First-principles data

compound  space group  functional  remark  net magnetization [Bohr magnetons per atom]
La3Ga2CrO9  P212121  DFT-r2SCAN  -  0.00
Ca7K2  Cmcm  r2SCAN+rVV10  -  0.00
Ir4Si9  I4/m  DFT-r2SCAN  -  0.00
Cs6Ag3Ta2SbTe12  C2/c  r2SCAN+rVV10  -  0.00
TlNi14Nb4Sb2  I4/mmm  DFT-r2SCAN  -  0.00
W2AlC  P-6m2  DFT-r2SCAN  -  0.00
TcTi7O16  C2/c  DFT-r2SCAN  -  0.00
Nb7Cu3O19  P6_3/m  r2SCAN+U  -  0.00
AlFeAc2O6  R-3  r2SCAN+U  -  0.00
Sb11S18  P1  r2SCAN+rVV10  -  0.00
Ga2Pt5Sc  Pbam  DFT-r2SCAN  -  0.00
LuLaTeO6  P2_12_12_1  DFT-r2SCAN  -  0.00
LiZn2O3H  Cmc2_1  r2SCAN+D4  -  0.00
Ga24Pt9La4  C2/m  DFT-r2SCAN  -  0.00
Mg7Cd8Zn16SnTe32  Cm  HSEsol  -  0.00
Ba3Ga2O6  I4/mmm  DFT-r2SCAN  -  0.00
Na2S·5H2O  Cmcm  DFT-r2SCAN  -  0.00
AlMn5B6  P2_1/m  DFT-r2SCAN  -  0.78
boron oxide  P6_3/m  DFT-r2SCAN  -  0.00
ZrTl2O3  Cmcm  HSEsol  -  0.00
NbSn22GdO48  Cmm2  DFT-r2SCAN  the magnetic order is undecided  0.10
Sn2KCsO3  R32  DFT-r2SCAN  -  0.00
V2Zr18O41  P-1  r2SCAN+U  -  0.00
Mg7Be16Sb2Te23  P1  HSEsol  -  0.00
TaCuO3  R-3  r2SCAN+U+rVV10  -  0.00
AlRb6Sb3  P2_1/m  r2SCAN+rVV10  -  0.00
Ag2Sr2SeSF2  P4mm  DFT-HSE06  -  0.00
Be3Cu  R3m  DFT-r2SCAN  -  0.00
Ba2Si2Se  C2/c  DFT-r2SCAN  -  0.00
AlAsO4  I41md  r2SCAN+rVV10  -  0.00
Sr7Sn23Sb2O32  P1  DFT-HSE06  -  0.00
Al2MgSbAsSe4  P3m1  DFT-r2SCAN  -  0.00